DFT results

Crystal & Symmetry & Theory & Formation enthalpy [eV per atom] \\
\hline
Hf2TiSnTe6S2 & P2/m & r2SCAN+rVV10 & -0.89 \\
Li2HgSnS2Te2 & C2 & hybrid DFT (HSE06) & -0.69 \\